| compound | space group | case | theory | result |
|---|---|---|---|---|
| TaRh2(001) slab | Cmcm | d_slab = 7.8 Å | DFT-r2SCAN | mean distance to the nearest neighbour 2.626 Å; distance between the film's outermost nuclei 5.868 Å; shortest distance between two atoms 2.577 Å |
| LiBa2AgP2 | P-6m2 | - | SevenNet-0+D3(BJ) (machine-learned potential) | shear modulus (Hill average) 23.44 GPa; Young's modulus (Hill average) 61.40 GPa; elastic constant C11 97.52 GPa; elastic constant C12 40.18 GPa; elastic constant C13 35.44 GPa; elastic constant C33 72.74 GPa |
| La2AsSe | Pmmn | Ge dopant on an As site, on 1 of 8 sublattice sites | DFT-r2SCAN | substitution energy 1.55 eV |
| Al5P3Sb2(100) slab | Imm2 | d_slab = 6.1 Å | DFT-r2SCAN | surface energy 0.84 J/m² |